Crystal; Space group; System; Method; Remark; Result
In3Se; R-3m; P substituting for Se, 1 in 7; hybrid DFT (HSE06); -; electronic DOS in a window of about ±0.4 eV centered on the Fermi energy 0.337 states/eV per atom
C5HfNb3W; R3m; zirconium dopant on a hafnium site (Zr_Hf), 1 in 4; r²SCAN+D3(BJ)-ATM+SOC; doubtful: the cells may differ in a second way, such as a distortion that only some of them made, so their differences needn't come from the stated change; electronic DOS in a window of about ±0.4 eV centered on the Fermi energy 0.321 states/eV per atom
Hf5Zr2C3N4; Cm; -; DFT (r2SCAN); -; electronic DOS in a window of about ±0.4 eV centered on the Fermi energy 0.231 states/eV per atom
NiAs-type PtSn; P6_3/mmc; -; hybrid DFT (HSE06); -; electronic DOS in a window of about ±0.4 eV centered on the Fermi energy 0.265 states/eV per atom
C4SiV16; C2/m; neutral vanadium vacancy defect (Va_V) (site 3 of 6), 42-atom cell; BLYP; -; electronic DOS in a window of about ±0.4 eV centered on the Fermi energy 0.832 states/eV per atom
CaMg3Zn8; Cm; neutral magnesium vacancy defect (Vac_Mg) (next to 4 Mg and 12 Zn), 36-atom cell; DFT-LDA; -; electronic DOS in a window of about ±0.4 eV centered on the Fermi energy 0.315 states/eV per atom
Ge2IrTi6; P-62m; -; DFT-LDA; -; electronic DOS in a window of about ±0.4 eV centered on the Fermi energy 1.065 states/eV per atom
AuCu2Y4Zn; R-3m; lithium dopant on a gold site (Li_Au), 1 in 4; HSEsol; -; electronic DOS in a window of about ±0.4 eV centered on the Fermi energy 0.568 states/eV per atom
Al7Ta; Fm-3m; lead dopant on an aluminum site (Pb_Al) (next to 10 Al and 2 Ta), 1 in 56; DFT (r2SCAN); -; electronic DOS in a window of about ±0.4 eV centered on the Fermi energy 0.570 states/eV per atom
Hf2S10TaZr2; P-3m1; neutral sulfur vacancy defect (Vac_S) (site 1 of 5), 45-atom cell; rVV10; -; electronic DOS in a window of about ±0.4 eV centered on the Fermi energy 0.358 states/eV per atom
Ge2IrTi2; P4/mnc; -; hybrid DFT (HSE06); -; electronic DOS in a window of about ±0.4 eV centered on the Fermi energy 0.467 states/eV per atom
MgSc3Ir2; P4/mmm; -; hybrid DFT (HSE06); -; electronic DOS in a window of about ±0.4 eV centered on the Fermi energy 0.315 states/eV per atom
Mg2Ga; P-62c; Sn substituting for Mg (13-fold site), 2.78% Sn; DFT (r2SCAN); -; electronic DOS in a window of about ±0.4 eV centered on the Fermi energy 0.324 states/eV per atom
B4CoCr6Fe; Amm2; -; TASK; -; electronic DOS in a window of about ±0.4 eV centered on the Fermi energy 0.663 states/eV per atom
Co6TaW3; P1; -; hybrid DFT (HSE06); -; electronic DOS in a window of about ±0.4 eV centered on the Fermi energy 0.529 states/eV per atom
dinickel germanide; P6_3/mmc; bismuth dopant on a germanium site (Bi_Ge), 1 in 12; DFT-LDA; -; electronic DOS in a window of about ±0.4 eV centered on the Fermi energy 0.592 states/eV per atom
Al2Pd2Ti3; R-3m; neutral aluminum vacancy defect (Vac_Al), 28-atom cell; DFT (PBEsol); -; "electronic DOS in a window of about ±0.4 eV centered on the Fermi energy 0.898 states/eV per atom; spin polarization near the Fermi level 0.70 %; net spin magnetic moment per cell 0.522 μ_B; highest spin moment of any atom 0.339 μ_B"
Co2PtY5; Fmmm; neutral platinum antisite on the cobalt site (Pt_Co), 32-atom cell; DFT (r2SCAN); -; electronic DOS in a window of about ±0.4 eV centered on the Fermi energy 0.878 states/eV per atom
Fe4CoNi3B4; Amm2; -; hybrid DFT (HSE06); -; "electronic DOS in a window of about ±0.4 eV centered on the Fermi energy 0.278 states/eV per atom; spin polarization near the Fermi level -30.99 %; highest spin moment of any atom 2.800 μ_B"
HfMn8Ti2Zn; P3m1; tungsten dopant on a manganese site (W_Mn) (next to 3 Hf, 6 Mn and 3 Ti), 12.5% W; DFT-LDA; -; electronic DOS in a window of about ±0.4 eV centered on the Fermi energy 1.142 states/eV per atom
FeNb2S6; -; neutral sulfur vacancy defect (Vac_S) (site 1 of 3) in a sheet, 27-atom cell; hybrid DFT (HSE06); -; "electronic DOS in a window of about ±0.4 eV centered on the Fermi energy 0.112 states/eV per atom; spin polarization near the Fermi level 20.66 %; net spin magnetic moment per cell 8 μ_B; highest spin moment of any atom 3.268 μ_B"
GaRh4Sc2Zn; P4/mmm; neutral zinc antisite on the rhodium site (Zn_Rh), 32-atom cell; MS-B86bl; -; electronic DOS in a window of about ±0.4 eV centered on the Fermi energy 0.270 states/eV per atom
InSb2Zr; Amm2; neutral hydrogen interstitial defect (H_i), 24-atom cell; DFT (PBEsol); -; electronic DOS in a window of about ±0.4 eV centered on the Fermi energy 0.357 states/eV per atom
Fe3Ge; Fm-3m; silver dopant on an iron site (Ag_Fe) (next to 4 Fe and 4 Ge), 16.7% Ag; DFT (PBEsol); -; "electronic DOS in a window of about ±0.4 eV centered on the Fermi energy 0.720 states/eV per atom; spin polarization near the Fermi level -20.25 %; net spin magnetic moment per cell 9.514 μ_B; highest spin moment of any atom 2.544 μ_B"
Ga2HfN2V3; P3m1; neutral vanadium antisite on the hafnium site, 32-atom cell; rVV10; -; electronic DOS in a window of about ±0.4 eV centered on the Fermi energy 0.721 states/eV per atom
Ag5Sn2; P-1; -; r²SCAN+SOC; -; electronic DOS in a window of about ±0.4 eV centered on the Fermi energy 0.296 states/eV per atom
Ag2Al3Co3; C2; -; DFT (r2SCAN); -; "electronic DOS in a window of about ±0.4 eV centered on the Fermi energy 0.443 states/eV per atom; spin polarization near the Fermi level -31.27 %; highest spin moment of any atom 1.552 μ_B"
B2GdRu3; P6/mmm; neutral gadolinium vacancy defect (Vac_Gd), 36-atom cell; DFT (r2SCAN); -; "electronic DOS in a window of about ±0.4 eV centered on the Fermi energy 0.668 states/eV per atom; spin polarization near the Fermi level 28.33 %; net spin magnetic moment per cell 28.53 μ_B; highest spin moment of any atom 6.866 μ_B"
La2RuZn4; P4/nmm; -; optPBE-vdW; -; electronic DOS in a window of about ±0.4 eV centered on the Fermi energy 0.442 states/eV per atom
Ca6Ti11SbO24; Cm; -; DFT-LDA; -; electronic DOS in a window of about ±0.4 eV centered on the Fermi energy 0.403 states/eV per atom
Pd5V3; Cmmm; neutral vanadium vacancy defect (Va_V) (next to 8 Pd and 4 V), 32-atom cell; DFT (r2SCAN); doubtful: the cells may be in different spin or electronic states, so their differences needn't come from the stated change; "electronic DOS in a window of about ±0.4 eV centered on the Fermi energy 0.946 states/eV per atom; net spin magnetic moment per cell 18.8 μ_B"
ZrRhCuSi2; I-4m2; -; SCAN; -; electronic DOS in a window of about ±0.4 eV centered on the Fermi energy 0.456 states/eV per atom